First-principles data

hydroxyl-covered wurtzite-type ZnO(0001) bearing 5.6 bridge-bonded OH groups per square nanometer, C atom (in C2H3O2; bonded to 3 H and C) of the adsorbed product of the step OH* + AcOH → OAc* + H2O, surface coverage 0.92 nm⁻² by r2SCAN on r2SCAN+rVV10 geometries (remark: the slab has an unscreened polarization field; the product may have lower forms) → Bader atomic charge q(C) in the electronic ground state -0.01 e, final-state Bader charge of C, including the core-hole charge -1.09 e, core-hole-induced increase in the adsorbate's Bader electron count (overestimates CT) 0.14
amorphous SiO2 with 1.4 × 10¹⁴ free OH groups/cm², etch step (*O)3Si(OH) + HF(g) + NH3(g) → (*O)3SiF + H2O(g) + NH3(g) (HF replacing OH, with NH3 as the proton's relay), at the silicon atom originally bound to oxygen at 1.62, 1.64, 1.64 and 1.66 Å, with the 1.62 Å bond being cleaved, 1.45 nm² slab model by rev-vdW-DF2//r2SCAN+rVV10 (remark: not checked against measurements; one patch of a glass that a learned potential made; one site of one small amorphous model; the surface is metastable, as it has a lower form) → total adsorption energy of the two co-adsorbed reactants (negative for exothermic adsorption) -1.98 eV
Ru(0001) with no preadsorbed species, band of the in-plane vibration of H bonded to three Ru (the lower in wavenumber of 2 such; one mode per cell) at the reacting site after the step NH3 → NH2* + H* (NH3 dissociates at a bond to H), lateral cell size 1.0 nm² by r2SCAN+rVV10 (remark: not checked against measurements; the product may have lower forms) → integrated IR absorption intensity per cell, polarised along the surface normal 0.0 km/mol
free monolayer of h-BN, one impact of a neutral 25 eV Ar atom, incident along the normal, aimed at a point 0.1 Å from the middle of the widest gap between the top atoms, on a line that passes 1.35 Å from N at the top and 1.38 Å from B at the top, slab at 0 K, depths below the host's highest atom, negative above it by r2SCAN molecular dynamics (remark: one trajectory, not a mean) → projectile depth position (t = 1.2 fs) -3.22 Å, projectile depth position (t = 7.1 fs) -2.57 Å, projectile depth position (t = 13 fs) -1.93 Å, projectile depth position (t = 20.6 fs) -1.24 Å, projectile depth position (t = 22 fs) -1.15 Å, projectile depth position (t = 49.1 fs) -0.84 Å